formula; symmetry; system; functional; remark; result
gas-phase reaction WH2Cp2 → WHCp2 + H; -; -; a collision-limit estimate on CCSD(T)//PBE0-D3(BJ) with Lindemann falloff; not checked against measurements; log10(k_max / s⁻¹) at 300 °C in 100 Pa N2, with k_max an upper bound on the rate constant -11.4
substitution step from [AsO2(HO2)(OH)]⁻ to [AsO2(HO2)2]⁻ in water (H2O2 consumed, H2O released); -; ligand, in any protonation state: peroxide; DLPNO-CCSD(T)/CBS//B3LYP-D4 plus ωB97M-V/SMD solvation with no outer waters; not checked against measurements, and ωB97M-V/SMD's mean absolute error on binding constants is 8.1 log units; common logarithm of the reaction equilibrium constant at 25 °C -3.0
antipolar Pbca phase of ZrO2 with 6.25% Ti substitution on the cation sublattice; -; +3% biaxial strain relative to the polar phase's (001) plane, lowest-energy orientation for this phase, one Zr30Ti2O64 SQS cell; PBEsol; not checked against measurements; total energy difference with respect to the Pca2_1 ferroelectric film -4.4 meV per formula unit
tin cluster containing 4 atoms, supported on copper(100); -; adsorption only, no surface reaction; RPBE; the same calculation in r2SCAN+rVV10 missed its lab check; energy of the heaped or upright form less the flat-lying form 0.81 eV
bare Cu(111) versus methylated amorphous SiO2 (a model of SiOCH), with 2.8 Si-CH3 and 1.4 OH per nm²; -; "initial uptake of TiBr4 after the inhibitor (dimethylamino)trimethylsilane (100 Pa; a layer with a one-molecule gap in each cell wherever it stays, which leaves SiOCH with none), p_precursor = 10 Pa"; transition-state theory on r2SCAN+rVV10 (no better than guessing on published processes); "this method missed its lab check on sticking probabilities; first steps on ideal surfaces, not a film's selectivity; one patch of a glass that a learned potential made; the limits are for a further step that takes 1 s or no time; the slab may have a lower form; this approach missed its lab check on selectivity; uptake on Cu(111) is rough"; "lower bound on log10(r_uptake on Cu(111) / r_uptake on SiOCH) at 400 °C 1.8; lower bound on log10(r_uptake on Cu(111) / r_uptake on SiOCH) at 550 °C -0.7; upper estimate of log10 of the uptake rate on Cu(111) relative to SiOCH at 400 °C 4.1; upper estimate of log10 of the uptake rate on Cu(111) relative to SiOCH at 550 °C 4.1"
hawleyite (CdS); -; silicon replacing cadmium; DD-RSH-CAM; this charge state isn't settled; "nearest-neighbor Si-S distance (charge state +2) 2.17 angstrom; Δr(Si) from the lattice site, q = +2 0.01 angstrom"
H_i near the SiO2/GaN interfaces (polar faces of GaN); -; in the GaN layer, 5.0 Å from its Ga-polar (0001) boundary with SiO2 (interface 1), +1 state bonded to 1 N, -1 state to 3 Ga; HSE06; one site in one model; "net spin moment, q = +1 0.00 μB; d_min of the H atom (bond to N, q = +1) 1.009 angstrom; IAO charge of the H atom, charge state +1 0.25 e"
gaseous Zr(MeCp)2⁻; -; anion of: bis(methylcyclopentadienyl)zirconium; ωB97M-V//ωB97X-D3(BJ); -; spin multiplicity of the ground state 4
the reaction CH3NHC* → CH2NHC* + H* on Ir(111); -; -; harmonic transition-state theory on optB88-vdW//rev-vdW-DF2; the same calculation in rev-vdW-DF2 missed its lab check on barriers; "log10 kf(200 °C) in s⁻¹ 1.9; log10 kf(300 °C) in s⁻¹ 3.5; log10 kf(400 °C) in s⁻¹ 4.6; log10 of the reverse rate constant in s⁻¹ at 300 °C, per site at unit coverages 8.6"
amorphous In-Ga-Zn oxide (In:Ga:Zn = 2:1:2); -; "Zn atom (bonded to 5 O; 3.73 Å from the defect) at an O vacancy holding one H (charge +1; as H on metal; the missing O was bonded to 2 In, 1 Ga and 1 Zn; nearest metals Zn at 1.9 Å, In at 2.2 Å, Ga at 2.4 Å, In at 2.6 Å and Zn at 3.1 Å)"; HSE06 on r2SCAN geometries; "such values missed their lab check; a learned potential made the glass"; C_Q (e²qQ/h) of ⁶⁷Zn 13.5 MHz
In-Ga-Zn oxide (amorphous, 1:1:4 metal atomic ratio); -; "O atom (neighbours Zn at 1.89 Å (which has 3 O), Zn at 2.05 Å (5 O), Zn at 2.06 Å (4 O), Zn at 2.15 Å (4 O); 2.86 Å from the defect) at an O vacancy (charge 0; the missing O was bonded to 4 Zn; nearest metals Zn at 1.7 Å, Zn at 1.8 Å, Zn at 2.0 Å, Zn at 2.1 Å and Zn at 2.8 Å), spectral broadening 1 eV, measured ZnO peak used as the energy calibration standard"; r2SCAN with half a core hole; "such values missed their lab check; a learned potential made the glass"; "O K-edge absorption onset at a cross section of 0.25 Mb 531.24 eV; centre of gravity of the oxygen K-edge X-ray absorption spectrum over 528–548 eV 538.54 eV; oxygen K-edge absorption peak energy (1st of 4 peaks) 533.6 eV; photon energy of O K-edge absorption peak 2 of 4 536.2 eV; photon energy at the 3rd of 4 O K-edge absorption maxima 539.0 eV; energy of the 4th of 4 peaks in the oxygen K-edge X-ray absorption spectrum 544.7 eV"
bare Mo(110); -; reaction RuO4 → RuO3* + O* (dissociative adsorption), 1.12 nm² cell; rev-vdW-DF2//r2SCAN+rVV10; "not checked against measurements; other bonds change too"; overall reaction energy, from the separated reactants to the product -9.25 eV
W(110) (clean surface); -; reacted PhSH (split into C6H5S (on W) and H (on W)), adsorbate coverage of 0.88 per nm²; r2SCAN on r2SCAN+rVV10 geometries; other products may be lower; post-adsorption work function φ 4.10 eV
amorphous In-Ga-O with In:Ga = 1:1; -; "In atom (neighbours O at 2.04, 2.06, 2.13, 2.18 and 2.27 Å; nearest metal Ga at 3.01 Å; 5.11 Å from the defect) at an O vacancy (charge +1; the missing O was bonded to 2 In and 1 Ga; nearest metals In at 2.0 Å, Ga at 3.1 Å, In at 3.1 Å, Ga at 3.2 Å and Ga at 3.2 Å)"; r2SCAN; "a learned potential made the glass; this form is never the stable one in HSE06"; "l = 0 component of the spin population in the atom's PAW augmentation sphere 0.004 electrons; p-projected spin density integrated over the atomic PAW sphere 0.002 electrons; local d spin magnetization in the PAW sphere 0.001 electrons"
beta-Ga2O3; C2/m; Ta on Ga's site, octahedral Ga site, charge +2, no free-carrier scattering, 1e20 defects/cm³; r2SCAN + T-matrix and Boltzmann transport; "this method missed its lab check on dopants that give free carriers; the defect's scattering is probably a little low; the longest shear waves are probably too slow"; mean phonon-defect scattering rate τ⁻¹ at a frequency of 1 THz 0.92 ns⁻¹
the intrinsic stacking fault on (111) in a random zinc-blende Ga0.833In0.167As alloy; -; without segregation; HSE06 on r2SCAN geometries; the same calculation in r2SCAN missed its lab check; stacking fault energy 39.6 mJ/m²
V_O near the a-SiO2/a-InGaZnO4 interface, model 2; -; z = 2.1 Å into amorphous InGaZnO4, with z = 0 at interface 2; HSE06; "one site in one model; shallow levels aren't counted; a lower structure may be missing"; equilibrium charge state over the entire bandgap of amorphous InGaZnO4 2 e
reaction of adsorbed cyclo[CCH(O)CH2CH2CCHCH2CH2] with adsorbed O to adsorbed cyclo[CCH(O)CH2CH2CCHCH2CH] and OH on Rh(211); -; -; optB88-vdW//rev-vdW-DF2; the same calculation in rev-vdW-DF2 missed its lab check; ΔE‡ from the separately adsorbed reactants 1.58 eV
clean (001) surface of GaAs in the β2(2×4) structure; -; reaction PH3(g) → PH2* + H* (dissociative adsorption) at the two atoms of one dimer (bare As and bare As), outermost-layer dimer, 2.55 nm² slab cell; r2SCAN+rVV10; -; "ZPE shift of the forward reaction barrier, from the adsorbed state -0.05 eV; difference in zero-point energy between the transition state and the separated reactants 0.02 eV; ΔE_ZPE of adsorption, prior to reaction 0.07 eV; zero-point vibrational energy (ZPVE) correction to the reaction energy of the product relative to the separated reactants 0.05 eV"
monoclinic P21/c Hf0.25Zr0.75O2 doped with 3.12% Ce on the cation sites; -; fully relaxed, single Zr24Hf7CeO64 SQS; LDA; -; "minimum pseudocubic lattice parameter 5.091 angstrom; intermediate pseudocubic lattice constant 5.183 angstrom; pseudocubic long-axis length 5.244 angstrom"
HCHO_ads → HCO_ads + H_ads on silicon-terminated CoSi2(111); -; -; rev-vdW-DF2; -; "breaking C-H bond distance at the TS 1.57 angstrom; imaginary frequency of the transition state (magnitude, rigid slab) 854 cm-1; net adsorbate charge at the transition state from Bader analysis -1.24 e; ΔZPE‡ (forward) -0.15 eV"
dissociation of RhOCl2⁻ into RhCl2⁻ and O in the gas phase; -; -; ωB97M-V//ωB97X-D3(BJ); "not checked against measurements; unsure, as CCSD(T) disagrees"; dissociation energy D_0 3.36 eV
gas-phase ion-pair formation e⁻ + W(vinyl)F5 → WF5⁻ + C2H3⁺ + e⁻; -; -; r2SCAN-D4//ωB97X-D3(BJ); not checked against measurements; 0 K thermochemical threshold energy 9.18 eV
Mg-doped m-HfO2 (P21/c), 3.12 cat% Mg, with 1.56% compensating O vacancies; -; fully relaxed, single Hf31MgO63 SQS; r2SCAN; not checked against measurements; calculated band gap Eg (counting any defect levels) 4.5 eV
amorphous In-Ga-Zn oxide (In:Ga:Zn = 1:3:2); -; "Zn atom (bonded to 4 O; to 5 O without the defect; 1.72 Å from the defect) at an O vacancy (charge +2; the missing O was bonded to 1 In, 1 Ga and 1 Zn; nearest metals Zn at 1.7 Å, Ga at 2.0 Å, In at 2.3 Å, Ga at 2.6 Å and Ga at 2.8 Å)"; HSE06 on r2SCAN geometries; "such values missed their lab check; a learned potential made the glass"; C_Q (e²qQ/h) of ⁶⁷Zn -18.4 MHz
W2C; No. 162; nickel replacing tungsten; optB86b-vdW on r2SCAN geometries; not checked against measurements; solution energy of Ni relative to bulk Ni and bulk W 0.63 eV
the Pt adatom on Al-terminated fluorite PtAl2(111); -; ideal cut, lowest-energy termination; r2SCAN + transition-state theory with r2SCAN vibrations; "this method missed its lab check on pure metals' adatoms; a lower form of the defect may exist"; "log10 of the surface-defect hopping diffusivity in cm²/s at 300 °C -17.0; log10 of the surface-layer thickness–diffusivity product for mass transport (δD, cm^3 s^-1), 100 °C, at exact stoichiometry -48.9; log10 of the surface-layer thickness–diffusivity product for mass transport (δD, cm^3 s^-1), 300 °C, at exact stoichiometry -35.0; log10 of the surface-layer thickness–diffusivity product for mass transport (δD, cm^3 s^-1), 400 °C, at exact stoichiometry -31.1"
amorphous Al2O3 with 7.2 OH per nm²; -; Hf atom (bonded to 4 Br, and to 3 O of the surface) of intact adsorbed HfBr4, coverage 0.90 per nm²; HSE06 ΔSCF on r2SCAN+rVV10 geometries; "not checked against measurements; one small patch, and a learned potential made the glass; the surface is metastable, as it has a lower form; a bond of the surface opens; less sure for a transition metal in a compound"; ΔBE(Hf 4f7/2) vs. gas-phase HfBr4 (reference Hf bonded to 4 Br) -1.75 eV
Ru; No. 194; cleavage along a (0001) plane decorated with C interstitials, 3.95 C atoms/nm² (1 per 4 primitive surface cells), charge-neutral supercell, cleaved between atomic layers 2.13 Å apart; RPBE on rescaled r2SCAN geometries; not checked against measurements; "rigid ΔW_sep per C atom (doped minus pure crystal) -0.66 eV; critical stress σc for rigid cleavage, estimated at the r²SCAN peak-stress opening 36.7 GPa; relative shift of the maximum traction from the pure-crystal value, estimated at the opening of maximum traction in r2SCAN 5.0 %"
conversion of HBr and In(OH)2(SbH2)(H2O) to InBr(OH)2(H2O) and SbH3 in an aqueous medium; -; in pure water, 1 M undissociated molecules, continuum solvation only; r2SCAN-D4/SMD//B3LYP-D4; checked against only a few measurements; Gibbs free energy change for the reaction at 25 °C -46.9 kJ/mol
(Ta, N)-codoped ZrO2 in the antipolar Pbca structure (12.5% cation and 6.25% anion substitution, respectively); -; fully relaxed, single Zr28Ta4O60N4 SQS; r2SCAN; not checked against measurements; "minimum pseudocubic lattice parameter 5.024 angstrom; intermediate pseudocubic lattice constant 5.088 angstrom; pseudocubic long-axis length 5.250 angstrom"
cubic BAs; F-43m; interstitial H next to interstitial H, in its lowest form at each charge; DD-r2SCAN; not checked against measurements; "P_min (q = 0), lowest principal value of the elastic dipole tensor Pij (P > 0 for expansion) 7.0 eV; intermediate eigenvalue of the elastic dipole tensor in charge state 0 (positive for lattice expansion) 7.0 eV; largest principal value of the elastic dipole tensor in charge state 0 (positive for lattice expansion) 17.5 eV"